Simulation summary

At the r²SCAN level, tetragonal Sr2HfPbO6 [No. 87] shows a CBM effective mass of 0.41 mₑ.

According to GGA-PBE, BaSrZrTiO6 [Pmmm] has a CBM effective mass of 0.58 mₑ.